DFT results

At the DFT (r2SCAN) level, the 197Au Mössbauer spectrum of Au2Pd6BP (R-3, rhombohedral) shows a quadrupole splitting ΔEQ of Au of -0.62 mm/s, a main component Vzz of the EFG tensor at Au of -5.80 ×10²¹ V/m² and an EFG asymmetry (Au) of 0.00. At the DFT (r2SCAN) level, the 197Au Mössbauer spectrum of Mg5Au (Cmcm) shows a quadrupole splitting ΔEQ of Au of 1.73 mm/s, a main component Vzz of the EFG tensor at Au of 16.2 ×10²¹ V/m² and an EFG asymmetry (Au) of 0.20. According to DFT (r2SCAN), the 193Ir Mössbauer spectrum of IrNa2Rb2O4 (P21/c, monoclinic) has a quadrupole splitting ΔEQ of Ir of 8.20 mm/s, a main component Vzz of the EFG tensor at Ir of 53.1 ×10²¹ V/m² and an EFG asymmetry (Ir) of 0.11. According to DFT (r2SCAN), the 193Ir Mössbauer spectrum of Ga2Ir4FeMn (P4/mmm, tetragonal) has a quadrupole splitting ΔEQ of Ir of -0.35 mm/s, a main component Vzz of the EFG tensor at Ir of -2.08 ×10²¹ V/m² and an EFG asymmetry (Ir) of 0.79. At the DFT (r2SCAN) level, the 197Au Mössbauer spectrum of ZnAu2Hf (P4/mmm, tetragonal) shows a quadrupole splitting ΔEQ of Au of -0.90 mm/s, a main component Vzz of the EFG tensor at Au of -8.45 ×10²¹ V/m² and an EFG asymmetry (Au) of 0.00. At the DFT (r2SCAN) level, the 197Au Mössbauer spectrum of AuPd4Mn (Cmmm, orthorhombic) shows a quadrupole splitting ΔEQ of Au of -1.04 mm/s, a main component Vzz of the EFG tensor at Au of -9.71 ×10²¹ V/m² and an EFG asymmetry (Au) of 0.25. At the DFT (r2SCAN) level, the 197Au Mössbauer spectrum of AuPt2Ti2 (P4/mbm, tetragonal) shows a quadrupole splitting ΔEQ of Au of 1.95 mm/s, a main component Vzz of the EFG tensor at Au of 18.4 ×10²¹ V/m² and an EFG asymmetry (Au) of 0.00. At the DFT (r2SCAN) level, the 193Ir Mössbauer spectrum of Sn2IrLa (Cmcm, orthorhombic) shows a quadrupole splitting ΔEQ of Ir of -1.59 mm/s, a main component Vzz of the EFG tensor at Ir of -9.61 ×10²¹ V/m² and an EFG asymmetry (Ir) of 0.68. At the DFT (r2SCAN) level, the 193Ir Mössbauer spectrum of Ga2IrSc (P21/m, monoclinic) shows a quadrupole splitting ΔEQ of Ir of 2.04 mm/s, a main component Vzz of the EFG tensor at Ir of 13.0 ×10²¹ V/m² and an EFG asymmetry (Ir) of 0.32. According to DFT (r2SCAN), the 197Au Mössbauer spectrum of AuAgBr2F3 (P-1, triclinic) has a quadrupole splitting ΔEQ of Au of -0.71 mm/s, a main component Vzz of the EFG tensor at Au of -6.73 ×10²¹ V/m² and an EFG asymmetry (Au) of 0.06. At the DFT (r2SCAN) level, the 197Au Mössbauer spectrum of Al2AuCu2 (C2/m, monoclinic) shows a quadrupole splitting ΔEQ of Au of -1.45 mm/s, a main component Vzz of the EFG tensor at Au of -12.3 ×10²¹ V/m² and an EFG asymmetry (Au) of 0.82. According to r²SCAN+rVV10, the 197Au Mössbauer spectrum of KAu2AsS4 (I222) has a quadrupole splitting ΔEQ of Au of -4.94 mm/s, a main component Vzz of the EFG tensor at Au of -46.4 ×10²¹ V/m² and an EFG asymmetry (Au) of 0.18. At the DFT (r2SCAN) level, the 193Ir Mössbauer spectrum of IrBiO4 (P21/c, monoclinic) shows a quadrupole splitting ΔEQ of Ir of -1.65 mm/s, a main component Vzz of the EFG tensor at Ir of -9.65 ×10²¹ V/m² and an EFG asymmetry (Ir) of 0.83. At the r²SCAN+rVV10 level, the 197Au Mössbauer spectrum of AuAg2TlBr8 (P-1, triclinic) shows a quadrupole splitting ΔEQ of Au of -0.57 mm/s, a main component Vzz of the EFG tensor at Au of -5.24 ×10²¹ V/m² and an EFG asymmetry (Au) of 0.41. At the DFT (r2SCAN) level, the 193Ir Mössbauer spectrum of IrSr2NaO6 (P21/c, monoclinic) shows a quadrupole splitting ΔEQ of Ir of -2.98 mm/s, a main component Vzz of the EFG tensor at Ir of -19.2 ×10²¹ V/m² and an EFG asymmetry (Ir) of 0.16. According to r²SCAN+rVV10, the 193Ir Mössbauer spectrum of Ir4InTe8 (F-43m, cubic) has a quadrupole splitting ΔEQ of Ir of -1.57 mm/s, a main component Vzz of the EFG tensor at Ir of -10.2 ×10²¹ V/m² and an EFG asymmetry (Ir) of 0.00.